Computed values

a Si vacancy near the SiO2/4H-SiC(1-100) interface (5.6 Å into the 4H-SiC from interface 2, at a site bonded to 4 C) was studied in DFT-HSE06 (remark: one site in one model; this method missed its lab check), where its transition level above valence band of 4H-SiC (-1/-2) equals 2.48 eV, its transition level below conduction band of 4H-SiC (-1/-2) equals 0.65 eV, its transition level above valence band of amorphous SiO2 (-1/-2) equals 4.97 eV, its transition level below conduction band of amorphous SiO2 (-1/-2) equals 2.50 eV, its transition level above valence band of 4H-SiC (-2/-3) equals 2.84 eV and its transition level below conduction band of 4H-SiC (-2/-3) equals 0.29 eV.